With r2SCAN+rVV10, we obtain for InPbS3 [P-31m] (remark: doubtful: the gap is so narrow that the bands may be crossed or inverted) a calculated smallest direct gap of 0.365 eV.
With DFT (PBEsol), we obtain for FeSi-type AlPt (remark: without LO-TO splitting) a highest zone-center phonon frequency of 345 cm-1.
Calculations on orthorhombic Cu₃Ba₂P [Pmm2, #25] (constrained to the Ba₂Pd₃P lattice) with DFT-LDA yield a density of states within about 0.2 eV of the Fermi level of 0.432 states/eV per atom.
With optB88-vdW, we obtain for trigonal Pt₂ZrS₃Se₃ [P3m1, #156] a formation energy of -0.8 eV/atom.